Computed values

With DFT (r2SCAN), we obtain for a substitutional Ni atom in germanium-I (neutral) (remark: rough, as its electronic state depends on the k-points) a distance from Ni to Ge (the nearest Ge) of 2.26 Å, a stretching force constant between Ni and Ge (the nearest Ge) of 8.0 eV/Å², a distance from Ni to Ge (the 2nd to 4th nearest Ge) of 2.28 Å and a stretching force constant between Ni and Ge (the 2nd to 4th nearest Ge) of 6.4 eV/Å².